GaVC2 (P63mc, No. 186)
functional: PBEsol
remark: doubtful
ΔE<sub>f</sub>: 0.48 eV per atom

TiSSe (P3m1), sheet, 1 layer
functional: optB88-vdW
remark: doubtful: it includes the strain energy of another functional's geometry
ΔE<sub>f</sub>: -1.26 eV per atom

Ta3NbP4 (C2)
functional: PET-OMAD-S (machine-learned potential)
ΔE<sub>f</sub>: -1.05 eV per atom

AlGa<sub>5</sub>As<sub>4</sub>Sb<sub>2</sub> (P1, triclinic)
functional: PET-OMat-S (machine-learned potential)
ΔE<sub>f</sub>: -0.27 eV per atom

Al<sub>2</sub>NP (P3m1, trigonal)
functional: LDA
ΔE<sub>f</sub>: -0.86 eV per atom

Cd3In2SnO8 (Cm)
functional: MACE-MPA-0 (machine-learned potential)
ΔE<sub>f</sub>: -1.46 eV per atom

ordered Zr<sub>0.5</sub>Ti<sub>0.5</sub>Si (Pmn2<sub>1</sub>, orthorhombic)
functional: PBE
ΔE<sub>f</sub>: -0.84 eV per atom

Na<sub>7</sub>Al<sub>3</sub>O<sub>8</sub> (P-1, triclinic)
functional: LDA
remark: doubtful: it includes the strain energy of another functional's geometry
ΔE<sub>f</sub>: -2.39 eV per atom

TaAs (I4<sub>1</sub>md, tetragonal)
functional: PBEsol
remark: doubtful: it includes the strain energy of another functional's geometry
ΔE<sub>f</sub>: -0.59 eV per atom

SnGeSi<sub>2</sub>O<sub>8</sub> (Pmmm, orthorhombic)
functional: LDA
remark: doubtful: it includes the strain energy of another functional's geometry
ΔE<sub>f</sub>: -2.42 eV per atom

defect chalcopyrite ZnGa<sub>2</sub>Se<sub>4</sub> (I-4, tetragonal)
functional: PBE
ΔE<sub>f</sub>: -0.65 eV per atom

ZrMoN<sub>2</sub> (P-6m2, hexagonal)
functional: PET-OMAD-S (machine-learned potential)
ΔE<sub>f</sub>: -1.12 eV per atom